DFT results

formula; space group; method; remark; mixing enthalpy with respect to I4/mcm SrHfO3 and I4/mcm MgHfO3 [meV per atom]
SrMgHf2O6; I-42m; r2SCAN; doubtful: it includes the strain energy of another functional's geometry; -23.09